Ta4GaSi (211) surface [P4/mcc] | r2SCAN | surface energy: 2.6 J/m2
Tm3MgRh4 (11-20) surface [R-3m] | r2SCAN | surface energy: 1.6 J/m2
V6CoNi (100) surface [Pm-3], no spin | r2SCAN | surface energy: 3.1 J/m2
Nb4NiSi (111) surface [P4/mcc], no spin | r2SCAN | surface energy: 2.6 J/m2
Ca3Au (031) surface [Pnma] | r2SCAN+rVV10 | surface energy: 0.6 J/m2
NaSr4B3N6 (100) surface [Im-3m] | r2SCAN | surface energy: 1.1 J/m2
ScNi2Al (221) surface [Fm-3m], no spin | r2SCAN | surface energy: 1.9 J/m2
Hf2TiO6 (302) surface [P2_1/c] | r2SCAN | surface energy: 1.4 J/m2
Ba3TiTa4O15 (100) surface [Pc] | r2SCAN | surface energy: 1.0 J/m2
Ba3InSe4Cl (211) surface [I4/mcm] | r2SCAN | surface energy: 0.5 J/m2
Ho2S (111) surface [Pnma] | r2SCAN | surface energy: 1.0 J/m2
Sr2FeTaO6 (11-2) surface [P2_1/c] | r2SCAN | surface energy: 1.3 J/m2
Sc2ZnN (10-11) surface [P6_3/mmc] | r2SCAN | surface energy: 1.3 J/m2
Ti2ZnN (001) surface [Cmcm] | r2SCAN | surface energy: 1.8 J/m2
Ba2SrUO6 (011) surface [P2_1/c] | r2SCAN (remark: perhaps lowered by a distortion) | surface energy: 0.9 J/m2
Cu2CdO4 [I41/a], (211) surface | r2SCAN+U+rVV10 (remark: may be polar) | surface energy: 1.6 J/m2
hexagonal strontium manganite (10-12) surface [P6_3/mmc] | r2SCAN+U | surface energy: 1.3 J/m2
LaCuTe2 (011) surface [P2_1/c] | r2SCAN | surface energy: 0.3 J/m2
Sc2Zr5O13 (02-21) surface [R3] | r2SCAN | surface energy: 1.4 J/m2
Hf2CuGe4 [Cmcm], (061) surface | r2SCAN+rVV10 | surface energy: 1.6 J/m2
tristrontium silicate (101) surface [P4/ncc] | r2SCAN | surface energy: 1.0 J/m2
Mg3TeSe2 [Cc], (101) surface | r2SCAN+rVV10 | surface energy: 0.6 J/m2
Tl2TiO3 (001) surface [Pnma] | r2SCAN (remark: perhaps lowered by a distortion) | surface energy: 0.3 J/m2
α-CF4 [C2/c], (001) surface | r2SCAN+rVV10 | surface energy: 0.1 J/m2